Calculated properties

Mg12TeS11 in No. 47 by an optimally tuned hybrid with spin-orbit coupling → calculated band gap 2.70 eV
SrPd2Bi2 in No. 129 by r²SCAN → density 9.32 g/cm³, energy above competing phases -15 meV/atom, cohesive energy 3.54 eV/atom, states at Fermi level 0.46 per eV per atom